YTiF6 in Fm-3m by LDA => mean density of states in a window of roughly ±0.2 eV centred on EF 0.835 states/eV per atom, spin polarization near the Fermi level 99.98 %, maximum site-projected spin moment 0.873 μB
Mn2AlGe in I4mm by r2SCAN+rVV10 => volume 13.2 Å³ per atom